First-principles data

intragranular diffusion of Cu in bulk Rh; PBEsol (remark: the same calculation in r2SCAN missed its lab check); energy penalty for substitutional occupancy by Cu relative to its most stable state there 0.00 eV; energy of substitutional Cu paired with an Rh-site vacancy, relative to the lowest-energy Cu state there 2.02 eV